Calculated properties

## Ti$_{2}$TaGe (P4/mmm)
r2SCAN results
ρλ figure of merit along the worst transport axis: 15.3 ×10⁻¹⁶ Ω m²

## WMo7 (R-3m)
r2SCAN results
ρλ figure of merit along the worst transport axis: 8.03 ×10⁻¹⁶ Ω m²